[r2SCAN+rVV10] C20H24F6N6O2Si (P-1): minimum hydrogen–oxygen bond distance d_min = 0.97 Å, minimum nitrogen–hydrogen bond distance d_min = 1.03 Å, minimum hydrogen–carbon bond distance d_min = 1.08 Å, minimum nitrogen–carbon bond distance d_min = 1.33 Å, minimum silicon–fluorine bond distance d_min = 1.68 Å, minimum hydrogen–fluorine bond distance d_min = 1.69 Å
[r2SCAN shifted to the HSE06 gap] Li2EuSiS4 (I-42m): calculated absorption onset relative to the band gap = 0.24 eV, absorption threshold for vertical transitions at α = 10 μm⁻¹ = 3.45 eV, α at 589 nm (direct transitions only) = 0.00 per μm, ideal PCE at 0.5 μm absorber thickness (direct transitions only) = 6.7 %